DFT results

crystal; space group; method; result
ordered ZnSn₀.₅Si₀.₅N₂; Pc; r2SCAN+rVV10; "theoretical density 5.92 g/cc; energy above the convex hull of competing phases 11 meV per atom; E_coh per atom 4.43 eV/atom"
MoFe₂O₆; R3m; r2SCAN+U; "stabilisation energy of spiral magnetic order with respect to the lowest-energy collinear order 12.7 meV per magnetic atom; spin-spiral rotation angle per unit length 365 ° per nm; pitch length of the magnetic spiral 10 Å; deviation from collinearity of the nearest mutually rotated spins in the spin spiral 61 degrees"